Calculated properties

compound & symmetry & case & functional & remark & result \\
\hline
As on In's site near the interface of HfO2 on In-terminated InAs(001) & - & 0.9 Å into the InAs from interface 2, the lower cation-terminated (001) face of InAs against HfO2, at a site bonded to 2 As + 2 O & HSE06 & one site in one model; one charge is only metastable; this method missed its lab check; includes rebonding & ΔQ (+2/0) 15.7 amu^½ Å \\
gas-phase reaction of RhCl3 with (CH3)2NNH2 to form Rh(CH3N(CH3)NH)Cl2 by proton transfer and HCl elimination & - & - & transition-state theory with Eckart tunneling on ωB97M-V//ωB97X-D3(BJ) & this method missed its lab check on rates; in ωB97M-V at 300 °C it's limited by collisions, so only an upper bound; a ground state's spin is unsure; overstated, as the saddle lies below the reactants & log10 P_rxn (per collision, T = 100 °C, high-pressure limit) 0.0; log10 P_rxn (per collision, T = 200 °C, high-pressure limit) 0.0; log10 P_rxn (per collision, T = 300 °C, high-pressure limit) 0.0; log10 P_rxn (per collision, T = 400 °C, high-pressure limit) 0.0 \\
Be-doped 3C-SiC (F-43m) with 6.25% of the Si sites substituted (3.0×10²¹ cm⁻³) & - & ordered doping, neutral -43m-symmetry centers, lattice parameters constrained to undoped r2SCAN values, excluding spin-orbit coupling & r²SCAN & the same calculation in HSE06 missed its lab check; another form is close in energy, and other methods may prefer it; the band is ill-defined at some k-points; the mass is rough, as the band is strongly mixed & hole optical mass 0.831 m_e; ħω_p 3.17 eV \\
HfN & Fm-3m & Sb migration by the vacancy mechanism, on N's site, paired with a vacancy of N, rich limits set by the pure elements or spontaneous vacancies, ignoring other compounds & r²SCAN & this method missed its lab check; diffusion in real samples may be far faster & Q with thermal equilibrium vacancies (Hf-rich limit) 2.81 eV; Q with thermal equilibrium vacancies (N-rich limit) 3.70 eV \\
gas-phase dissociative electron attachment e⁻ + Si(OMe)3(dmae) → Si(OMe)2(dmae)⁻ (rearranged) + OCH3 & - & dmae: 2-dimethylaminoethoxo & ωB97M-V//ωB97X-D3(BJ) & not checked against measurements & thermochemical threshold at 0 K 3.79 eV \\
PtAl2 & Fm-3m & interstitial Br, Br takes a site of Pt and pushes that atom out, under 1 bar of Br2, if no compound forms & PBEsol on rescaled r2SCAN geometries & not checked against measurements; the lowest interstitial has a host atom off its site, which may take a high barrier to reach; in the undisturbed crystal it would dissolve less, bind to vacancies much more strongly and perhaps move faster & log₁₀ solubility of Br (Br/host atomic ratio) at 100 °C -15.2; log₁₀ solubility of Br (Br/host atomic ratio) at 400 °C -10.1; log₁₀ solubility of Br (Br/host atomic ratio) at 800 °C -7.6 \\
Ga2O3 in non-crystalline form & - & reaction Ga-O + H2 → Ga-H + H-O of one molecule with one Ga-O bond, arithmetic mean across 3 typical bonds & r2SCAN+rVV10 & this method missed its lab check on reaction energies; a learned potential made the glass; the search is unsure in glasses with a metal; reducing the cations instead may be far more favourable; at some sites the attacked bond doesn't fully break & E(product) − E(empty glass) − E(free molecule) 1.04 eV \\
the reaction CH3CH2OH* → CH3CH2O* + H* on Ru(0001) precovered with 5.9 CH3 per nm² & - & 1.02 nm² cell & RPBE//rev-vdW-DF2 & the reactant is unbound in this method, so this means little & activation barrier relative to the adsorbed reactant 0.84 eV \\
clean Mo(110) + 3.6 Br/nm² & - & recoil ejection of MoBr from the surface, outward-normal kick to the whole MoBr group incl. shared ligands, 10 Mo-Mo and 2 Br-Mo bonds to the surface, Mo 2.07 Å below the highest atom, 0.84 nm² cell, 0 K, single trajectory at 9.744 eV recoil & r2SCAN molecular dynamics & - & max atomic displacement (slab atoms, at the time of MoBr escape) 0.26 Å \\
bixbyite In2O3 & - & Ga_In–V_In pair, lowest-energy configuration for each charge state & HSE06 & an unsure charge correction; not checked against measurements & V_rel (q = -3, EF = VBM) 1.7 Å3; relaxation volume of the defect with charge -3, electron chemical potential at the CBM -16.1 Å3 \\
NbSi2 & P6_222, no. 180 & Mo interstitial migration & r²SCAN & - & m_Mo at the TS 0 μ_B; relaxation volume at the saddle point 22.9 Å3; minimum Mo-Si distance at the transition state 2.30 Å; minimum Mo-Nb distance at the transition state 2.52 Å \\
4H-SiC & - & Al_Si–Ge_Si pair, 4H polytype, charge 0, spin 1/2, on the hexagonal site of Si and the hexagonal site of Si, about C1 symmetry, nucleus: Al with 4 C at 1.96 to 2.01 Å, part of the defect, 2.01 Å from the atom with the most spin & DD-PBE0 on HSE06 geometries & probably depends on the cell's size; the isotropic part lacks core polarization & ²⁷Al isotropic hyperfine coupling constant -23.4 MHz; ²⁷Al anisotropic hyperfine constant b (A∥ = a + 2b) 6.30 MHz \\
Si0.5Ge0.5(100) with OH bound to the Si and H bound to the Ge of every dimer, alternately on either side of the row & - & recoil ejection of GeH from the surface, single trajectory, 8.597 eV kick to the whole GeH group along the outward normal (3 Ge-Si surface bonds, Ge 2.14 Å below the topmost atom), 1.22 nm² cell at 0 K, fragment taken as the kicked atoms with the ligands they carried, less any lost on the way & r2SCAN molecular dynamics & - & normal kinetic energy of the departing fragment at 11.8 fs 7.58 eV; normal kinetic energy of the departing fragment at 23.8 fs 5.60 eV; normal kinetic energy of the departing fragment at 37.3 fs 3.63 eV; normal kinetic energy of the departing fragment at 56.15 fs 2.02 eV; normal kinetic energy of the departing fragment at 81.43 fs 1.07 eV; normal kinetic energy of the departing fragment at 112.32 fs 0.77 eV \\
MgO & Fm-3m, no. 225 & Al_i defect, net charge +1 e & r2SCAN + T-matrix & not checked against measurements; the defect's scattering is probably a little low; a charged defect's resonance can depend on the cell's size & lowest phonon resonance frequency (sharp or broad resonance) in the scattering phase shifts 3.8 THz \\
hexagonal La2O3 & P-3m1, no. 164 & F_O–Zr_La pair, charge -1, spin 1/2, on the O site with 6 La at a mean 2.73 Å, about C1 symmetry, nucleus: La with 7 O at 2.31 to 2.74 Å, 3.85 Å from the atom with the most spin & r2SCAN on HSE06 geometries & the cell is far too small for this state & Voronoi spin population of the atom 0.005 electrons \\
*CHC(O)CHC(O)O → *CC(O)CHC(O)O + *H over Pt(111) & - & - & r2SCAN+rVV10//rev-vdW-DF2 & not checked against measurements & reaction energy E_rxn, non-interacting separate adsorbates -0.06 eV \\
VSi2 & P6_222, no. 180 & freestanding 2.32-nm-thick (0001)-oriented thin film, thickness of 11 atomic planes & RPBE on rescaled r2SCAN geometries & - & N(EF) 0.645 states/(eV atom) \\
near-interface Si vacancy, Hf0.5Zr0.5O2/SiO2 on (001) Si & - & in Si, 1.7 Å from interface 1 (upper Si(001) face in contact with SiO2), site coordinated by 4 Si & HSE06 & one site in one model; shallow levels aren't counted; includes a wider rearrangement of the stack & q for all EF within the Si band gap 0.00 e \\
the reaction SiH2F* → SiH2* + F* on Co/Si-terminated CoSi2(110) & - & - & rev-vdW-DF2 & this method missed its lab check & activation barrier relative to the adsorbed reactant 0.79 eV \\
amorphous In-Zn-O with In:Zn = 1:1 & - & O atom (bonded to 3 In and 1 Zn; 3.10 Å from the defect) at an O vacancy (charge +2; the missing O was bonded to 2 In and 2 Zn; nearest metals Zn at 2.4 Å, In at 2.5 Å, Zn at 2.7 Å, In at 2.8 Å and Zn at 2.9 Å) & HSE06 on r2SCAN geometries & such values missed their lab check; a learned potential made the glass & ¹⁷O quadrupole coupling C_Q (eQV_zz/h) -3.33 MHz \\
(111) surface of TiN with a full NH overlayer where the next nitrogen layer would lie & - & adsorbed atomic N, adsorption density 1.08 nm⁻² & r2SCAN on r2SCAN+rVV10 geometries & an idealized termination; a bond of the surface opens & work function after adsorption 2.94 eV \\
Ga vacancy near the pseudomorphic Al0.25Ga0.75N/GaN(0001) interface & - & 3.5-Å depth in Al0.25Ga0.75N relative to interface 2, where Al0.25Ga0.75N meets the (000-1) N-face of GaN, 4 bonds to N & HSE06 & one site in one model; this method missed its lab check & effective correlation energy U_eff at charge state -1 0.35 eV; effective correlation energy U_eff at charge state -2 0.41 eV \\
MgSiO3 in non-crystalline form & - & one Ne atom, lowest-energy solute site in one amorphous cell, centred 2.62 Å from the nearest atom of the solute-free host, minimum solute–host separation r(Ne–O) = 2.71 Å & r2SCAN+rVV10 & not checked against measurements; a learned potential made the glass & gas insertion energy E_ins (w.r.t. the free gas, negative for binding) -0.05 eV; ΔZPE of dissolution 0.03 eV \\
Mo_Zn-doped MgZnO2 (Pmc21) at 6.25% site fraction, 1.3×10²¹ Mo/cm³ & - & ordered alloy, periodic array of neutral dopants, at the undoped r2SCAN lattice, site symmetry 1, no spin-orbit coupling & TASK on r2SCAN geometries & not checked against measurements; another form is close in energy, and other methods may prefer it & theoretical mean energy of the fourth-lowest majority-spin Mo d level in the gap (above the valence band edge) 3.21 eV; theoretical bottom of the fourth-lowest majority-spin Mo d level in the gap (above the valence band edge) 3.17 eV; theoretical top of the fourth-lowest majority-spin Mo d level in the gap (above the valence band edge) 3.22 eV; filling of the fourth-lowest majority-spin Mo d level in the gap 100 %; share on Mo of the fourth-lowest majority-spin Mo d level in the gap 72 % \\
monoclinic ZrO2 & P2_1/c, no. 14 & La_Zr–Ti_Zr pair, charge 0, spin 1/2, about C1 symmetry, nucleus: Ti with 6 O at 1.85 to 2.14 Å, part of the defect, 2.89 Å from the atom with the most spin & HSE06 & transition-metal guests' couplings missed their lab check; a lower, rearranged state exists & ⁴⁷Ti isotropic hyperfine coupling constant 1.69 MHz; ⁴⁷Ti anisotropic hyperfine coupling b (A∥ = a + 2b) -0.14 MHz \\
α-Al2O3 (0001) (hydroxylated, bridging OH: 15.3 nm⁻²) & - & surface O atom (bonded to H and 2 Al, and to Ti of the adsorbate; level with the adsorbate-free surface's top heavy atom) beside the adsorbed product of the step O-H* + O-TiCl3* → (O)2TiCl2* + HCl (earlier: TiCl4 binds at O-H and loses Cl as HCl), adsorption density 0.73 nm⁻² & HSE06 ΔSCF on r2SCAN+rVV10 geometries & its lab check passed, but had no case like this; the product may have lower forms & O 1s core-level binding energy (CLBE, from the surface's pre-adsorption vacuum level, aligned to one measured peak) 536.23 eV; O 1s CLS relative to the substrate component 2.08 eV \\
amorphous In-Ga-O with In:Ga = 2:1 & - & Ga atom (bonded to 6 O at 1.85 to 2.13 Å), quenched sample no. 3, free of defects & r2SCAN with semicore states & such values missed their lab check; a learned potential made the glass & gallium-71 quadrupolar coupling C_Q -13.8 MHz \\
the aqueous cleavage of the Zn-O bond of Zn(OH)(H2O)2-OZn(OH)(H2O)2 (a cluster model of an oxide of In, Ga, Zn or Sn, such as IGZO or ITO) by two HF & - & 3 further explicit waters, etchant at 1 mol/L, its parts already together, a path on which the metal first binds the new group & ωB97M-V/C-PCM//B3LYP-D4 & this method missed its lab check; the metal has fewer neighbors than in many solids, so may react far more easily than its film; the metal may hold too few waters; ωB97M-V's barriers on metals are below measured ones; forms with a further bridge, which can be much lower, were left out & free energy of activation ΔG_act (25 °C, max. rise from reactants or any prior minimum) 47.7 kJ mol⁻¹; log10 of the reaction rate per bond in 1/s from the Eyring equation at 25 °C with the preassociated etchant complex at 1 M 4.4 \\
Ir & Fm-3m & cleavage through a sheet of interstitial H in the (111) plane, 7.82 H per nm² or 1 per 2 primitive cells of the plane, neutral cell, cut between atomic planes 2.22 Å apart & RPBE on rescaled r2SCAN geometries & - & change in relaxed ideal work of fracture per H atom (energy at the new surface minus that in the bulk, negative if embrittling) -1.46 eV; relative change in relaxed W_sep vs. the pure crystal -43.2 % \\
thermal ALD of Mo5Si3 on Si-terminated Mo5Si3(110) from Mo((CH3)3CN)2(N(CH3)2)2, then SiH3Cl & - & doses: 10 Pa for 2 s then 100 Pa for 10 s, with 5 s purges & a mean-field microkinetic model on optB88-vdW//rev-vdW-DF2 (worse than guessing on published processes) & this model missed its lab check; growth from the precursor alone may be false; the model has no sink for the precursor's carbon, so any that stays limits growth; some by-products' volatility is assumed; saturation is unsure, as dense layers rebuild the surface; no growth of Mo5Si3, with solid Si3N4 favoured; that may be false, as this functional puts deposition too far uphill; not yet steady & net Mo deposition per ALD cycle at 300 °C 0.013 atoms/nm²; net Si deposition per ALD cycle at 300 °C 0.026 atoms/nm² \\
gaseous CoCp(py) & - & name: (cyclopentadienyl)(pyridine)cobalt & G0W0@ωB97X-D3(BJ)//ωB97X-D3(BJ) & not checked against measurements & ionization energy of occupied level 19, counted from the highest, degenerate levels grouped 13.7 eV; ionization energy of occupied level 20, counted from the highest, degenerate levels grouped 14.4 eV; ionization energy of occupied level 21, counted from the highest, degenerate levels grouped 15.1 eV; ionization energy of occupied level 22, counted from the highest, degenerate levels grouped 15.6 eV; ionization energy of occupied level 23, counted from the highest, degenerate levels grouped 16.5 eV; ionization energy of occupied level 24, counted from the highest, degenerate levels grouped 16.8 eV \\
wurtzite GaN & - & Li_Ga–Zn_Ga pair, lowest-energy configuration for each charge state & DD-r2SCAN & the pair may not be bound; not checked against measurements & (2-/3-) triple acceptor level above the valence band 2.34 eV; dε(-2/-3)/dP, referenced to the VBM 4 meV/GPa; pressure coefficient of EC − ε(-2/-3) 34 meV/GPa \\